crystal  space group  theory  bulk modulus [GPa]
AgMnFeO4  P2/m  r²SCAN+U  91
TiCrMnC  P4/nmm  DFT-r2SCAN  125
W2Be2C3  R-3m  DFT-r2SCAN  324
MoOF  Pmn21  r²SCAN+U  152
In3MoO6  P1  r²SCAN+U  150
Ca6BiO8  Fm-3m  DFT-r2SCAN  100
Fe2ZnGa  P4/mmm  DFT-r2SCAN  139
Fe4Co8Al3P  R-3m  DFT-r2SCAN  209